Calculations on orthorhombic KLaTi2O6 (space group Pmm2) with MACE-MPA-0 (machine-learned potential) yield a cell volume per atom of 12.3 Å³ per atom. With GFN1-xTB (tight binding), we obtain for In6P5As (space group C222) a cell volume per atom of 26.8 Å³ per atom.